Computed values

Within r2SCAN+U, IrNiO6Yb2 (C2/m) is found to have a DOS at the Fermi level (SOC included) of 0.64 per eV per atom.

AgO6SiTe (C2/c) was studied in DFT (r2SCAN), where its mh* at 2° from [10−1] equals 1.3 m₀, its b-axis hole effective mass equals 1.9 m₀ and its hole effective mass at 24° from the normal to the bc plane equals 15 m₀.

Within DFT (r2SCAN), Ga2LaMg2 (I4/mmm) is found to have a bulk modulus of 59 GPa.

Within DFT (r2SCAN), AlC2InZr4 (P-6m2) is found to have a CIE 1976 lightness of 74, an a* value of 1, a CIELAB b* (+ yellow, − blue) of 0.00 and a CIELAB chroma C* of 1.